DFT results

Calculations on an O atom (bonded to 1 In, 1 Ga and 2 Zn; 2.66 Å from the defect) at interstitial H (charge -1; as H on metal; nearest metals Ga at 1.6 Å, Zn at 2.5 Å, Zn at 2.8 Å, Ga at 3.1 Å and Ga at 3.2 Å) in amorphous InGaZnO4 (cooled at 270 K/ps) with LAK on r2SCAN geometries (remark: such values missed their lab check; a learned potential made the glass; usually not the lowest form at this charge) yield a ¹⁷O NMR quadrupolar coupling parameter C_Q of 3.61 MHz.